Relaxed structures from a DFT study of the etch step NF3(g) → F (on 1 Zn) + NF2 (on 1 S) (NF3 breaking its N-F bond) on bare zinc-blende ZnS(110)

They can include metastable forms and reference structures, such as a clean host or a free molecule. Learned potentials proposed many of the starting structures, and made any amorphous part.

A slab (F3NS30Zn30), relaxed in r2SCAN+rVV10 with the first 24 atoms held:
64
Lattice="11.3905 0 0 0 10.7391 0 0 0 25" pbc="T T F"
S 1.898 3.935 6
S 5.695 3.935 6.001
S 9.492 3.935 6
S 1.898 9.304 6
S 5.695 9.304 6.001
S 9.492 9.304 6
Zn 0 5.002 6.551
Zn 3.797 5.002 6.551
Zn 7.594 5.002 6.551
Zn 0 10.372 6.551
Zn 3.797 10.372 6.551
Zn 7.594 10.372 6.551
S 0 1.351 8.039
S 3.797 1.351 8.039
S 7.594 1.351 8.039
Zn 1.899 2.705 7.959
Zn 5.695 2.704 7.959
Zn 9.492 2.705 7.959
S 0 6.721 8.039
S 3.797 6.72 8.039
S 7.594 6.72 8.039
Zn 1.899 8.074 7.959
Zn 5.695 8.073 7.959
Zn 9.492 8.074 7.959
Zn 0 0 9.933
Zn 3.798 0.001 9.934
Zn 7.595 0.003 9.943
S 1.896 3.999 9.933
S 5.695 4 9.933
S 9.491 3.999 9.933
Zn 3.794 5.361 9.928
Zn 7.595 5.363 9.928
Zn 11.389 5.365 9.929
S 1.9 9.377 9.93
S 5.696 9.378 9.927
S 9.492 9.378 9.93
S 3.8 1.349 11.833
S 7.594 1.345 11.846
S 0 1.351 11.829
S 3.794 6.719 11.814
S 7.596 6.724 11.813
S 11.388 6.728 11.815
Zn 1.901 2.701 11.908
Zn 5.701 2.703 11.906
Zn 9.49 2.703 11.909
Zn 1.898 8.074 11.898
Zn 5.695 8.07 11.886
Zn 9.487 8.084 11.902
Zn 0.015 5.014 13.301
Zn 3.802 5.008 13.305
Zn 7.602 5.014 13.303
Zn 3.79 10.359 13.309
Zn 11.383 10.367 13.311
Zn 7.578 10.412 13.401
S 5.679 9.273 13.849
S 1.906 3.94 13.863
S 5.704 3.948 13.858
S 9.504 3.955 13.854
S 1.89 9.298 13.861
S 9.489 9.299 13.864
N 7.388 0.789 15.662
F 6.154 1.268 16.019
F 8.225 1.808 16.032
F 7.629 10.579 16.624

A slab (F3NS30Zn30), relaxed in r2SCAN+rVV10 with the first 24 atoms held:
64
Lattice="11.3905 0 0 0 10.7391 0 0 0 25" pbc="T T F"
S 1.898 3.935 6
S 5.695 3.935 6.001
S 9.492 3.935 6
S 1.898 9.304 6
S 5.695 9.304 6.001
S 9.492 9.304 6
Zn 0 5.002 6.551
Zn 3.797 5.002 6.551
Zn 7.594 5.002 6.551
Zn 0 10.372 6.551
Zn 3.797 10.372 6.551
Zn 7.594 10.372 6.551
S 0 1.351 8.039
S 3.797 1.351 8.039
S 7.594 1.351 8.039
Zn 1.899 2.705 7.959
Zn 5.695 2.704 7.959
Zn 9.492 2.705 7.959
S 0 6.721 8.039
S 3.797 6.72 8.039
S 7.594 6.72 8.039
Zn 1.899 8.074 7.959
Zn 5.695 8.073 7.959
Zn 9.492 8.074 7.959
Zn 0.001 0.001 9.934
Zn 3.798 0.003 9.943
Zn 7.594 0 9.933
S 1.898 4 9.933
S 5.695 3.999 9.933
S 9.489 3.999 9.933
Zn 3.798 5.363 9.928
Zn 7.592 5.366 9.931
Zn 11.387 5.361 9.927
S 1.899 9.378 9.926
S 5.696 9.378 9.93
S 9.494 9.377 9.93
S 0.003 1.349 11.833
S 3.796 1.344 11.846
S 7.593 1.351 11.83
S 3.8 6.724 11.813
S 7.592 6.73 11.815
S 11.387 6.719 11.813
Zn 1.904 2.703 11.906
Zn 5.692 2.702 11.908
Zn 9.494 2.701 11.908
Zn 1.899 8.068 11.884
Zn 5.69 8.085 11.904
Zn 9.492 8.075 11.899
Zn 0.005 5.008 13.303
Zn 3.806 5.014 13.302
Zn 7.609 5.015 13.3
Zn 7.587 10.368 13.312
Zn 11.386 10.359 13.31
Zn 3.78 10.411 13.401
S 1.882 9.269 13.846
S 1.907 3.949 13.858
S 9.499 3.94 13.862
S 5.709 3.956 13.852
S 5.691 9.301 13.866
S 9.485 9.299 13.861
N 3.551 0.814 15.657
F 2.283 1.205 16.003
F 4.306 1.905 15.999
F 3.863 10.651 16.642
